Relaxed structures from a DFT study of an ordered monolayer of the phosphonic acid C10H6F17O3P (R-PO(OH)2 → RPO3H* + H*, R = 1H,1H,2H,2H-perfluorodecyl, H* on a surface anion) on bare MgO(100)

They can include metastable forms, forms that only their symmetry keeps from distorting, and reference structures, such as a clean host or a free molecule. Many lattices were held, and may come from another functional. Learned potentials proposed many of the starting structures, and made any amorphous part.

A slab (20 C, 34 F, 12 H, 18 Mg, 24 O and 2 P atoms), relaxed in rev-vdW-DF2 with the first 12 atoms held:
110
Lattice="5.9328 0 0 0 8.8991 0 0 0 42" pbc="T T F"
O 1.464 1.476 1
O 4.431 1.476 1
Mg 2.948 2.96 1.04
Mg 5.915 2.96 1.04
O 1.464 4.442 1
O 4.431 4.442 1
Mg 2.948 5.926 1.04
Mg 5.915 5.926 1.04
O 1.464 7.408 1
O 4.431 7.408 1
Mg 2.948 8.892 1.04
Mg 5.915 8.892 1.04
Mg 1.441 1.489 3.083
O 5.921 2.957 3.065
Mg 1.424 4.428 3.14
Mg 4.468 4.43 3.095
O 2.942 0.016 3.185
O 5.91 0.002 3.178
Mg 4.471 1.497 3.172
O 2.943 2.959 3.159
O 2.937 5.901 3.196
O 5.927 5.925 3.187
Mg 1.47 7.401 3.172
Mg 4.423 7.404 3.167
O 4.381 4.445 5.127
O 1.457 1.528 5.199
Mg 2.986 2.941 5.177
H 0.711 2.158 5.299
O 1.461 7.438 5.301
O 4.433 7.432 5.258
Mg 2.944 8.831 5.336
Mg 5.901 8.849 5.314
O 4.362 1.438 5.435
O 1.561 4.454 5.393
Mg 2.971 6.023 5.433
Mg 5.893 6.042 5.399
H 5.04 3.909 5.608
H 1.238 4.39 6.325
O 5.696 5.273 7.326
Mg 4.48 1.493 7.405
O 2.806 0.386 7.534
O 3.142 5.64 7.456
O 0.215 0.377 7.584
O 4.153 3.326 7.928
P 4.377 4.872 8.01
H 2.191 6.713 8.168
P 1.53 8.892 8.308
O 1.579 7.372 8.678
H 1.561 1.952 9.631
C 4.409 5.398 9.741
H 4.279 6.492 9.678
C 1.512 0.876 9.882
H 0.633 5.435 10.073
H 3.504 4.993 10.223
H 3.631 0.475 10.337
H 0.54 0.689 10.367
C 5.65 5.093 10.583
C 2.647 0.481 10.836
H 5.742 4.018 10.808
H 2.474 8.372 11.238
F 3.194 2.693 11.519
F 5.425 7.215 11.642
C 5.507 5.845 11.894
C 2.72 1.475 11.987
F 1.83 6.297 12.384
F 1.458 1.699 12.486
F 4.329 5.489 12.506
F 4.9 0.868 12.685
C 0.737 5.66 12.916
F 1.025 4.325 13.02
C 3.624 1.006 13.169
F 3.163 8.676 13.551
F 4.165 3.152 14.006
F 0.188 7.546 14.258
C 3.672 1.948 14.419
C 0.459 6.206 14.358
F 2.4 2.12 14.878
F 5.302 5.561 14.856
F 2.792 6.398 14.864
F 5.861 1.526 15.279
C 1.608 6.009 15.404
C 4.546 1.446 15.628
F 1.68 4.679 15.711
F 4.238 0.145 15.899
F 1.65 8.14 16.465
F 4.37 3.612 16.633
C 1.375 6.83 16.729
C 4.317 2.284 16.942
F 0.069 6.725 17.103
F 3.08 1.991 17.429
F 3.544 6.212 17.486
F 0.604 2.606 17.723
C 2.261 6.342 17.928
C 5.366 2.005 18.073
F 5.568 0.658 18.173
F 1.804 5.123 18.338
F 2.785 8.499 18.802
C 2.256 7.296 19.165
F 4.582 3.854 19.362
C 4.95 2.543 19.485
F 0.968 7.475 19.576
F 3.893 1.826 19.96
F 4.365 6.598 20.084
F 1.181 3.26 20.274
C 3.071 6.805 20.406
C 0.135 2.468 20.576
F 0.571 1.197 20.724
F 2.555 5.669 20.92
F 3.013 7.771 21.355
F 5.541 2.884 21.753

A slab (20 C, 34 F, 12 H, 18 Mg, 24 O and 2 P atoms), relaxed in rev-vdW-DF2 with the first 12 atoms held:
110
Lattice="5.9328 0 0 0 8.8991 0 0 0 42" pbc="T T F"
O 1.464 1.476 1
O 4.431 1.476 1
Mg 2.948 2.96 1.04
Mg 5.915 2.96 1.04
O 1.464 4.442 1
O 4.431 4.442 1
Mg 2.948 5.926 1.04
Mg 5.915 5.926 1.04
O 1.464 7.408 1
O 4.431 7.408 1
Mg 2.948 8.892 1.04
Mg 5.915 8.892 1.04
Mg 1.446 1.495 3.082
O 5.924 2.96 3.071
Mg 1.43 4.428 3.14
Mg 4.466 4.433 3.094
O 2.937 0.009 3.175
O 5.912 0 3.173
Mg 4.467 1.501 3.179
O 2.944 2.966 3.176
O 2.935 5.904 3.194
O 5.93 5.925 3.182
Mg 1.467 7.395 3.163
Mg 4.424 7.398 3.162
O 4.394 4.487 5.116
O 1.458 1.539 5.198
H 0.701 2.164 5.247
Mg 2.998 2.96 5.233
O 1.456 7.436 5.302
O 4.431 7.43 5.26
Mg 2.932 8.83 5.29
Mg 5.898 8.846 5.292
O 4.355 1.414 5.377
O 1.567 4.48 5.426
Mg 5.892 6.034 5.409
Mg 2.968 6.042 5.457
H 5.029 3.921 5.597
H 1.227 4.368 6.348
Mg 4.432 1.445 7.326
O 5.666 5.156 7.384
O 0.162 0.337 7.491
O 2.757 0.401 7.527
O 3.173 5.745 7.538
O 3.892 3.291 7.596
P 4.298 4.77 7.97
P 1.465 0.04 8.276
H 2.179 6.794 8.276
O 1.546 7.45 8.757
H 1.198 2.098 9.4
C 1.26 1.053 9.758
C 4.354 4.725 9.788
H 4.679 3.713 10.08
H 3.305 4.818 10.118
H 5.126 6.767 10.07
H 0.269 0.782 10.164
H 0.371 5.492 10.401
H 3.303 1.249 10.536
C 5.24 5.758 10.495
C 2.302 0.926 10.868
H 2.376 8.785 11.222
F 2.028 3.153 11.674
C 1.895 1.822 12.035
C 4.845 5.816 11.963
F 3.67 6.554 12.086
F 0.567 1.629 12.339
F 4.592 4.549 12.441
F 0.435 7.594 12.358
C 5.894 6.437 12.928
F 4.044 1.708 12.989
F 1.004 5.559 13.028
C 2.725 1.549 13.321
F 2.511 0.237 13.644
F 2.746 3.719 14.282
C 5.338 6.776 14.37
F 4.919 8.076 14.36
C 2.414 2.433 14.578
F 4.27 5.974 14.638
F 1.075 2.369 14.835
F 1.628 7.126 15.172
C 0.43 6.597 15.544
F 4.518 1.95 15.616
F 0.584 5.26 15.783
C 3.179 1.986 15.878
F 2.751 0.731 16.201
F 0.119 8.648 16.718
F 3.348 4.185 16.805
C 5.891 7.302 16.872
C 2.961 2.916 17.122
F 4.568 7.036 17.065
F 1.632 2.92 17.429
F 2.073 6.825 17.87
F 5.077 2.816 18.216
C 0.739 6.84 18.155
C 3.769 2.474 18.399
F 0.336 5.575 18.475
F 3.692 1.121 18.558
F 0.985 0.106 19.15
C 0.508 7.754 19.405
F 3.109 4.483 19.52
F 5.1 7.825 19.649
C 3.261 3.14 19.722
F 2.058 2.601 20.064
F 2.532 7.171 20.568
C 1.195 7.275 20.727
F 5.368 3.623 20.781
C 4.212 2.954 20.95
F 4.482 1.644 21.149
F 0.706 6.085 21.134
F 0.945 8.194 21.688
F 3.59 3.441 22.049

A slab (20 C, 34 F, 12 H, 18 Mg, 24 O and 2 P atoms), relaxed in rev-vdW-DF2 with the first 12 atoms held:
110
Lattice="5.9328 0 0 0 8.8991 0 0 0 42" pbc="T T F"
O 1.464 1.476 1
O 4.431 1.476 1
Mg 2.948 2.96 1.04
Mg 5.915 2.96 1.04
O 1.464 4.442 1
O 4.431 4.442 1
Mg 2.948 5.926 1.04
Mg 5.915 5.926 1.04
O 1.464 7.408 1
O 4.431 7.408 1
Mg 2.948 8.892 1.04
Mg 5.915 8.892 1.04
Mg 1.441 1.485 3.069
O 5.913 2.966 3.073
Mg 1.426 4.421 3.133
Mg 4.45 4.435 3.091
O 2.957 0.005 3.181
Mg 4.467 1.495 3.19
O 2.944 2.965 3.166
O 2.946 5.901 3.203
O 5.925 5.923 3.189
Mg 1.478 7.411 3.173
Mg 4.43 7.412 3.163
O 5.907 8.888 3.172
O 1.492 1.443 5.093
Mg 2.943 2.913 5.224
H 5.134 3.71 5.23
O 4.434 4.398 5.18
O 1.568 4.503 5.341
O 1.487 7.424 5.29
O 4.447 7.405 5.297
Mg 5.925 8.841 5.321
O 4.39 1.458 5.418
H 0.782 2.02 5.441
Mg 2.987 6.016 5.389
Mg 5.931 6.031 5.382
Mg 2.971 8.815 5.397
H 1.224 4.239 6.224
Mg 4.535 1.683 7.387
O 2.273 2.724 7.385
O 5.862 5.534 7.381
O 0.407 0.852 7.465
O 2.948 0.367 7.63
O 3.322 5.201 7.625
H 2.751 4.379 7.724
P 1.788 1.35 7.962
P 4.807 4.871 8.234
O 4.925 3.354 8.39
H 4.527 6.761 9.59
C 1.597 1.513 9.75
C 4.706 5.699 9.839
H 1.017 2.44 9.9
H 0.967 0.677 10.085
H 3.661 2.204 10.107
H 0.934 5.76 10.212
H 3.802 5.328 10.35
H 3.33 0.525 10.639
C 2.903 1.538 10.554
C 5.929 5.543 10.749
H 0.056 4.517 11.14
F 0.305 7.781 11.511
F 2.307 3.431 11.836
C 2.605 2.076 11.94
C 5.839 6.516 11.923
F 4.839 2.627 12.433
F 4.539 6.64 12.356
F 1.491 1.465 12.457
F 2.066 5.998 12.734
F 4.117 0.612 13.042
C 3.775 1.935 12.959
C 0.766 6.091 13.153
F 0.326 4.848 13.521
F 1.212 8.246 14.029
F 3.257 3.811 14.322
C 3.473 2.462 14.403
C 0.731 7.027 14.408
F 2.344 1.848 14.849
F 5.37 7.166 14.817
F 5.792 2.567 14.959
F 2.896 6.608 15.323
C 4.586 2.206 15.475
C 1.573 6.532 15.644
F 4.61 0.871 15.762
F 1.257 5.234 15.916
F 4.646 4.326 16.558
F 1.399 8.702 16.642
C 4.346 3.018 16.804
C 1.321 7.374 16.949
F 3.031 2.928 17.152
F 0.067 7.097 17.403
F 0.562 2.386 17.605
F 3.53 7.655 17.781
C 5.201 2.513 18.018
C 2.338 7.082 18.108
F 2.509 5.732 18.224
F 4.733 1.289 18.401
F 5.687 4.667 18.929
C 5.167 3.453 19.267
F 1.589 0.067 19.365
C 1.903 7.643 19.505
F 3.87 3.613 19.658
F 0.807 6.971 19.954
F 1.338 2.78 20.215
F 4.071 8.283 20.35
C 0.034 2.956 20.516
C 2.987 7.534 20.629
F 3.37 6.249 20.802
F 5.463 1.801 20.998
F 5.871 3.903 21.479
F 2.442 7.982 21.784

A slab (20 C, 34 F, 12 H, 18 Mg, 24 O and 2 P atoms), relaxed in rev-vdW-DF2 with the first 12 atoms held:
110
Lattice="5.9328 0 0 0 8.8991 0 0 0 42" pbc="T T F"
O 1.464 1.476 1
O 4.431 1.476 1
Mg 2.948 2.96 1.04
Mg 5.915 2.96 1.04
O 1.464 4.442 1
O 4.431 4.442 1
Mg 2.948 5.926 1.04
Mg 5.915 5.926 1.04
O 1.464 7.408 1
O 4.431 7.408 1
Mg 2.948 8.892 1.04
Mg 5.915 8.892 1.04
Mg 1.489 1.48 3.139
Mg 4.419 1.477 3.141
O 2.968 2.98 3.143
O 5.9 2.982 3.136
Mg 4.425 4.439 3.091
Mg 4.426 7.41 3.092
O 2.965 8.87 3.146
O 5.899 8.872 3.131
Mg 1.473 4.43 3.172
O 2.979 5.926 3.208
O 5.877 5.922 3.203
Mg 1.465 7.418 3.164
Mg 0.029 0.065 5.234
O 1.462 1.482 5.215
O 4.467 1.468 5.162
Mg 0.031 2.892 5.232
O 1.462 4.384 5.222
O 1.443 7.471 5.202
Mg 2.9 0.062 5.378
Mg 2.914 2.885 5.434
Mg 0.099 5.922 5.404
Mg 2.807 5.926 5.374
O 4.45 4.468 5.484
O 4.449 7.416 5.478
H 4.407 4.422 6.475
H 4.362 7.349 6.463
O 3.55 2.764 7.445
O 0.097 5.925 7.44
O 2.705 6.103 7.371
O 3.19 0.198 7.467
O 5.498 1.199 7.956
P 3.892 1.428 8.069
P 1.402 6.273 8.145
H 2.065 8.348 8.241
H 5.866 0.361 8.343
O 1.284 7.813 8.642
H 1.681 4.217 9.192
C 1.623 5.239 9.608
C 3.493 1.511 9.825
H 2.394 1.614 9.871
H 2.63 5.478 9.986
H 3.921 2.448 10.214
H 3.697 8.252 10.204
H 5.506 5.147 10.39
C 3.96 0.318 10.67
C 0.604 5.313 10.746
H 5.051 0.345 10.822
H 0.645 6.294 11.245
F 0.54 2.985 11.261
C 0.936 4.222 11.76
F 1.912 0.202 11.862
F 2.302 4.151 11.943
C 3.277 0.382 12.024
F 3.46 1.627 12.587
F 3.284 7 12.696
F 4.866 4.367 13.023
F 5.136 8.184 13.016
C 3.768 8.232 13.064
C 0.294 4.42 13.169
F 0.64 5.679 13.579
F 0.349 2.15 13.843
C 0.727 3.389 14.275
F 2.086 3.428 14.399
F 2.041 0.074 14.534
C 3.337 8.552 14.538
F 4.135 0.661 14.998
F 4.547 6.61 15.201
F 2.34 6.569 15.393
C 3.449 7.347 15.529
F 4.696 3.479 15.635
C 0.118 3.628 15.709
F 0.408 4.9 16.102
F 0.51 1.376 16.422
C 0.687 2.666 16.82
F 2.022 2.917 16.954
C 3.582 7.789 17.03
F 2.803 8.889 17.245
F 4.885 8.113 17.262
F 3.609 5.473 17.614
F 4.629 2.506 18.13
F 1.786 6.644 18.105
C 3.149 6.683 18.052
C 0.019 2.831 18.233
F 0.129 4.136 18.626
F 0.461 0.626 19.06
C 0.643 1.942 19.366
F 1.979 2.19 19.473
F 5.034 6.663 19.517
C 3.698 6.927 19.498
F 3.499 8.237 19.838
F 3.066 4.74 20.243
C 3.033 6.044 20.602
F 4.623 1.979 20.788
C 0.026 2.175 20.788
F 1.753 6.41 20.822
F 0.285 3.425 21.235
F 0.592 1.289 21.641
F 3.725 6.194 21.755

A slab (20 C, 34 F, 12 H, 21 Mg, 27 O and 2 P atoms), relaxed in rev-vdW-DF2 with the first 14 atoms held:
116
Lattice="-8.8991 2.9664 0 -2.9664 -5.9328 0 0 0 42" pbc="T T F"
O -4.468 -4.457 1
Mg -8.917 -2.973 1.04
Mg -5.951 -2.973 1.04
Mg -2.985 -2.973 1.04
O -10.401 -1.491 1
O -7.435 -1.491 1
O -4.468 -1.491 1
O -1.502 -1.491 1
Mg -8.917 -0.007 1.04
Mg -5.951 -0.007 1.04
Mg -2.985 -0.007 1.04
Mg -0.018 -0.007 1.04
O -7.435 1.476 1
O -4.468 1.476 1
O -8.939 -2.979 3.148
O -5.943 -2.973 3.114
Mg -7.433 -1.487 3.139
Mg -4.458 -1.493 3.138
Mg -1.498 -1.487 3.094
O -5.973 0.008 3.146
Mg -7.434 1.489 3.108
Mg -4.478 1.478 3.126
Mg -4.46 -4.472 3.164
O -2.963 -2.963 3.162
Mg -10.415 -1.504 3.168
O -8.916 0.038 3.197
O -2.96 -0.03 3.151
O -0.027 -0.045 3.193
Mg -5.962 -2.967 5.214
O -10.39 -1.478 5.186
O -7.401 -1.476 5.209
O -4.429 -1.499 5.21
O -4.487 1.485 5.15
O -4.524 -4.456 5.267
Mg -3.096 -3.009 5.34
Mg -8.813 -2.937 5.345
Mg -8.919 -0.135 5.321
Mg -5.868 -0.106 5.311
Mg -3.058 0.075 5.292
O -7.506 1.5 5.488
Mg -2.97 -5.776 5.56
O -1.447 -1.416 5.554
H -7.269 1.312 6.435
H -1.705 -1.677 6.485
O -6.007 0.245 7.329
O -2.711 -2.827 7.389
O -8.265 -3.215 7.542
O -11.429 -2.439 7.62
O -9.324 -0.829 7.68
H -8.792 -1.684 7.771
O -3.597 0.752 7.814
P -10.91 -1.065 8.013
P -5.136 1.276 8.015
H -5.886 -4.666 8.299
H -9.674 0.875 9.644
C -2.042 -3.896 9.819
H -6.626 1.246 9.788
C -5.525 1.167 9.777
H -5.291 0.149 10.127
H -3.077 -4.031 10.164
H -7.762 -2.735 10.169
H -10.38 -1.806 10.183
F -5.566 -4.049 10.422
C -1.437 -2.585 10.374
H -2.227 -1.867 10.648
C -7.919 -3.687 10.701
F -8.382 -0.664 11.228
C -6.609 -4.067 11.355
H -8.634 -3.486 11.51
C -9.511 0.062 11.604
F -8.398 2.172 11.592
F -5.827 -1.909 11.942
F -3.679 0.585 11.86
C -8.998 1.27 12.443
C -6.224 -3.089 12.516
F -10.232 -0.739 12.461
F -4.042 -4.016 12.787
F -6.754 0.641 12.909
F -1.179 -1.085 13.009
F -7.354 -2.855 13.255
C -5.119 -3.582 13.509
C -7.942 0.877 13.551
F -3.972 -1.516 13.8
F -10.194 -2.85 14.044
F -5.631 -4.629 14.215
F -8.344 -0.271 14.165
C -4.636 -2.47 14.515
C -7.681 1.953 14.661
F -2.537 -3.435 15.071
F -5.74 -1.907 15.092
F -5.488 1.094 15.142
F -8.857 2.232 15.294
C -3.681 -2.975 15.658
C -6.638 1.502 15.756
F -8.604 -2.296 16.122
F -2.779 -0.796 16.062
F -4.28 -4 16.329
F -7.174 0.449 16.437
C -3.305 -1.872 16.714
C -9.225 -3.311 16.789
F -10.013 0.25 17.198
F -7.105 -4.242 17.394
F -10.372 -2.834 17.359
F -4.446 -1.485 17.362
C -2.277 -2.335 17.803
C -8.271 -3.785 17.941
F -1.36 -0.157 18.282
F -7.257 -1.644 18.387
F -2.793 -3.398 18.486
F -5.895 1.136 18.64
C -1.903 -1.246 18.864
C -7.89 -2.677 18.98
F -8.987 -2.214 19.619
F -2.985 -0.869 19.579
F -0.992 -1.782 19.71
F -7.057 -3.228 19.895

A slab (20 C, 34 F, 12 H, 21 Mg, 27 O and 2 P atoms), relaxed in rev-vdW-DF2 with the first 14 atoms held:
116
Lattice="-8.8991 2.9664 0 -2.9664 -5.9328 0 0 0 42" pbc="T T F"
O -4.468 -4.457 1
Mg -8.917 -2.973 1.04
Mg -5.951 -2.973 1.04
Mg -2.985 -2.973 1.04
O -10.401 -1.491 1
O -7.435 -1.491 1
O -4.468 -1.491 1
O -1.502 -1.491 1
Mg -8.917 -0.007 1.04
Mg -5.951 -0.007 1.04
Mg -2.985 -0.007 1.04
Mg -0.018 -0.007 1.04
O -7.435 1.476 1
O -4.468 1.476 1
O -8.939 -2.979 3.148
O -5.943 -2.973 3.114
Mg -7.432 -1.486 3.139
Mg -4.458 -1.493 3.138
Mg -1.498 -1.488 3.095
O -5.973 0.008 3.145
Mg -7.434 1.488 3.106
Mg -4.478 1.477 3.126
Mg -4.461 -4.472 3.164
O -2.963 -2.964 3.163
Mg -10.414 -1.504 3.166
O -8.916 0.038 3.197
O -2.96 -0.03 3.152
O -0.027 -0.045 3.195
O -4.488 1.486 5.149
Mg -5.963 -2.967 5.212
O -10.389 -1.48 5.183
O -7.4 -1.477 5.21
O -4.43 -1.5 5.211
O -4.525 -4.457 5.267
Mg -3.096 -3.01 5.339
Mg -8.812 -2.937 5.343
Mg -8.918 -0.137 5.321
Mg -5.869 -0.105 5.316
Mg -3.061 0.076 5.295
Mg -2.969 -5.779 5.548
O -7.503 1.497 5.49
O -1.446 -1.417 5.552
H -7.275 1.32 6.442
H -1.702 -1.677 6.483
O -5.996 0.245 7.336
O -2.708 -2.837 7.385
O -8.239 -3.218 7.554
O -11.423 -2.451 7.608
O -9.319 -0.837 7.672
H -8.781 -1.687 7.772
O -3.579 0.739 7.791
P -10.905 -1.076 8.004
P -5.114 1.27 8.017
H -5.852 -4.659 8.231
H -9.698 0.887 9.608
C -2.041 -3.901 9.806
C -5.48 1.148 9.784
H -6.583 1.197 9.806
H -5.216 0.136 10.129
H -3.077 -4.036 10.151
H -7.755 -2.738 10.171
H -10.379 -1.806 10.18
C -1.441 -2.583 10.349
F -5.54 -4.049 10.413
H -2.233 -1.875 10.641
C -7.892 -3.692 10.705
F -8.358 -0.641 11.155
C -6.574 -4.049 11.355
H -8.608 -3.506 11.516
F -8.368 2.17 11.545
C -9.488 0.067 11.559
F -5.748 -1.891 11.881
F -3.634 0.613 11.886
F -10.183 -0.751 12.421
C -8.977 1.275 12.398
C -6.181 -3.041 12.489
F -4.019 -3.988 12.807
F -6.753 0.594 12.889
F -1.161 -1.074 12.954
F -7.312 -2.752 13.206
C -5.1 -3.531 13.51
C -7.935 0.886 13.519
F -3.971 -1.451 13.799
F -10.141 -2.843 13.943
F -5.634 -4.559 14.226
F -8.373 -0.227 14.167
C -4.617 -2.418 14.513
C -7.647 1.989 14.595
F -2.498 -3.356 15.043
F -5.722 -1.874 15.105
F -5.455 1.143 15.088
F -8.815 2.309 15.223
C -3.644 -2.917 15.644
C -6.606 1.554 15.697
F -8.618 -2.218 16.037
F -2.736 -0.742 16.043
F -4.219 -3.955 16.314
F -7.14 0.509 16.391
C -9.201 -3.246 16.719
C -3.273 -1.811 16.698
F -9.992 0.297 17.212
F -7.039 -4.098 17.291
F -10.349 -2.796 17.309
F -4.417 -1.415 17.332
C -2.257 -2.267 17.801
C -8.214 -3.689 17.854
F -1.305 -0.097 18.244
F -7.291 -1.507 18.295
F -2.789 -3.312 18.499
F -5.791 1.207 18.554
C -1.882 -1.159 18.844
C -7.865 -2.571 18.893
F -2.971 -0.74 19.525
F -8.968 -2.161 19.556
F -1 -1.691 19.721
F -6.99 -3.088 19.788

A slab (20 C, 34 F, 12 H, 21 Mg, 27 O and 2 P atoms), relaxed in rev-vdW-DF2 with the first 14 atoms held:
116
Lattice="-8.8991 2.9664 0 -2.9664 -5.9328 0 0 0 42" pbc="T T F"
O -4.468 -4.457 1
Mg -8.917 -2.973 1.04
Mg -5.951 -2.973 1.04
Mg -2.985 -2.973 1.04
O -10.401 -1.491 1
O -7.435 -1.491 1
O -4.468 -1.491 1
O -1.502 -1.491 1
Mg -8.917 -0.007 1.04
Mg -5.951 -0.007 1.04
Mg -2.985 -0.007 1.04
Mg -0.018 -0.007 1.04
O -7.435 1.476 1
O -4.468 1.476 1
Mg -7.453 -4.432 3.139
O -8.918 -2.977 3.128
Mg -4.483 -1.504 3.065
Mg -1.49 -1.506 3.103
O -5.929 -0.032 3.144
Mg -4.465 -4.446 3.151
O -5.925 -2.968 3.162
O -2.992 -2.935 3.204
Mg -10.363 -1.488 3.165
Mg -7.446 -1.5 3.171
O -8.929 0.016 3.154
O -2.992 -0.049 3.165
O -0.041 -0.009 3.151
Mg -7.438 1.482 3.156
O -4.469 -4.472 5.235
Mg -11.795 -2.933 5.249
O -10.376 -1.481 5.226
O -7.38 -1.474 5.226
Mg -6.018 0.061 5.23
Mg -2.99 0.124 5.209
O -4.497 1.424 5.197
O -7.461 1.488 5.251
Mg -3.003 -3.123 5.354
Mg -8.903 -2.986 5.432
Mg -6.047 -3.034 5.416
O -1.5 -1.376 5.379
Mg -8.828 -0.079 5.44
O -4.435 -1.434 5.533
H -1.683 -1.595 6.334
H -4.456 -1.62 6.505
O -6.048 -2.999 7.431
O -2.752 -2.613 7.351
O -8.635 -3.051 7.489
O -9.143 0.036 7.528
H -9.899 -2.4 7.99
P -7.309 -2.793 8.25
P -10.516 -0.293 8.154
O -10.747 -1.858 8.257
H -7.968 -0.708 8.353
O -7.354 -1.328 8.875
H -4.14 1.023 9.296
C -7.27 -3.889 9.684
C -1.658 -2.671 9.857
H -1.547 -1.574 9.865
H -6.473 1.892 9.877
H -3.158 -4.175 10.315
H -6.396 -3.619 10.298
H -3.805 -2.516 10.251
H -9.668 -0.131 10.352
C -8.562 -3.819 10.505
C -2.942 -3.125 10.563
H -8.692 -2.811 10.934
F -5.563 -0.181 11.176
C -5.58 1.12 11.65
F -7.946 1.259 11.816
C -2.807 -3.034 12.072
F -4.231 -4.91 12.308
F -5.131 -2.877 12.436
F -4.441 1.286 12.407
F -2.65 -1.725 12.471
F -10.583 -0.758 12.491
C -6.811 1.274 12.595
C -4.049 -3.639 12.8
F -7.491 -0.946 13.119
F -9.688 -3.427 13.183
C -6.97 0.174 13.706
F -5.741 -0.134 14.214
C -3.984 -3.728 14.362
F -9.047 1.141 14.374
F -2.589 0.417 14.509
F -2.947 -4.552 14.695
F -6.324 -3.439 14.739
F -3.737 -2.479 14.854
C -7.895 0.624 14.898
C -5.294 -4.285 15.035
F -8.959 -1.488 15.239
F -7.242 1.601 15.59
C -8.26 -0.525 15.905
F -7.091 -1.061 16.369
C -5.217 -4.421 16.599
F -1.395 -2.507 16.678
F -3.794 -0.314 16.729
F -4.176 -5.245 16.922
F -7.575 -4.193 16.964
F -4.987 -3.183 17.124
C -9.119 -0.063 17.14
C -3.554 0.922 17.256
F -10.121 -2.21 17.512
F -8.442 0.906 17.822
C -9.457 -1.209 18.155
F -8.293 -1.704 18.672
C -3.478 0.763 18.813
F -2.642 -3.264 18.959
F -5.212 -0.908 18.962
F -2.507 -0.146 19.122
F -5.793 1.178 19.341
F -6.129 -3.972 19.386
C -10.346 -0.775 19.369
C -4.805 0.269 19.484
F -10.561 -1.866 20.142
F -9.729 0.167 20.115
F -4.569 0.096 20.807

A slab (10 C, 17 F, 6 H, 12 Mg, 15 O and 1 P atoms), relaxed in rev-vdW-DF2 with the first 8 atoms held:
61
Lattice="5.9328 0 0 0 5.9328 0 0 0 42" pbc="T T F"
O 1.464 1.476 1
O 4.431 1.476 1
Mg 2.948 2.96 1.04
Mg 5.915 2.96 1.04
O 1.464 4.442 1
O 4.431 4.442 1
Mg 2.948 5.926 1.04
Mg 5.915 5.926 1.04
Mg 1.465 1.463 3.145
O 2.974 2.974 3.147
Mg 4.435 4.452 3.065
Mg 4.432 1.467 3.181
O 5.891 2.972 3.163
Mg 1.462 4.453 3.158
O 2.972 5.91 3.16
O 5.892 5.915 3.166
O 1.48 1.483 5.214
Mg 2.898 2.91 5.227
O 1.468 4.429 5.175
O 4.422 1.487 5.293
Mg 0.061 2.913 5.332
Mg 2.878 0.033 5.425
Mg 0.034 0.064 5.366
O 4.436 4.387 5.519
H 4.4 4.546 6.495
O 0.142 5.741 7.415
O 2.706 5.301 7.507
O 0.945 3.334 7.572
P 1.302 4.922 7.94
H 0.926 2.705 8.322
H 5.027 4.408 9.515
C 1.233 4.933 9.752
H 1.536 0.012 10.065
H 2.009 4.254 10.138
C 5.765 4.591 10.315
F 0.343 2.266 10.47
H 5.377 5.424 10.916
F 3.702 2.366 10.956
C 5.843 3.375 11.205
C 4.497 2.974 11.896
F 0.85 3.571 12.193
F 3.867 4.12 12.301
F 2.704 0.701 12.776
F 5.461 0.988 12.799
C 4.651 2.039 13.15
C 3.305 1.473 13.73
F 2.502 2.537 14.015
F 5.257 2.754 14.138
F 1.602 5.103 14.629
F 4.333 5.531 14.809
C 3.46 0.622 15.046
C 2.107 0.013 15.575
F 1.22 1.034 15.774
F 3.975 1.425 16.02
F 0.368 3.665 16.559
F 3.116 4.123 16.751
C 2.234 5.151 16.92
C 0.895 4.532 17.447
F 5.92 5.499 17.71
F 2.698 0.049 17.897
F 1.162 3.867 18.594

A slab (10 C, 17 F, 6 H, 12 Mg, 15 O and 1 P atoms), relaxed in rev-vdW-DF2 with the first 8 atoms held:
61
Lattice="5.9328 0 0 0 5.9328 0 0 0 42" pbc="T T F"
O 1.464 1.476 1
O 4.431 1.476 1
Mg 2.948 2.96 1.04
Mg 5.915 2.96 1.04
O 1.464 4.442 1
O 4.431 4.442 1
Mg 2.948 5.926 1.04
Mg 5.915 5.926 1.04
Mg 4.432 1.461 3.06
O 2.974 2.943 3.15
O 5.89 2.942 3.149
Mg 1.465 4.459 3.145
O 2.969 0.008 3.167
O 5.895 0.009 3.166
Mg 1.465 1.464 3.168
Mg 4.433 4.457 3.178
O 1.467 1.515 5.205
Mg 0.037 3.005 5.242
Mg 2.895 3.006 5.245
O 1.466 4.422 5.216
O 4.433 4.423 5.269
Mg 0.047 5.866 5.431
Mg 2.887 5.862 5.408
O 4.441 1.532 5.544
H 4.383 1.356 6.517
O 2.82 0.252 7.433
O 0.204 0.18 7.467
P 1.514 0.565 8.133
O 1.562 2.172 8.403
H 0.88 2.493 9.026
H 2.05 4.72 9.561
H 5.386 5.117 9.622
C 1.555 5.685 9.765
H 2.218 0.316 10.442
C 0.17 5.453 10.39
H 5.701 0.442 10.842
F 0.748 3.205 10.936
F 4.043 3.44 11.236
C 0.262 4.404 11.476
C 4.845 4.045 12.174
F 1.161 4.786 12.443
F 4.244 5.211 12.564
F 2.985 1.831 13.078
F 5.73 2.017 13.078
C 4.975 3.106 13.43
C 3.616 2.589 14.024
F 2.844 3.675 14.315
F 5.624 3.798 14.407
F 1.915 0.274 14.923
F 4.631 0.704 15.103
C 3.765 1.733 15.339
C 2.411 1.127 15.864
F 1.521 2.147 16.05
F 4.282 2.533 16.315
F 0.679 4.773 16.857
F 3.419 5.247 17.059
C 2.533 0.341 17.215
C 1.194 5.653 17.74
F 0.278 0.683 17.988
F 2.989 1.18 18.19
F 1.458 5 18.895
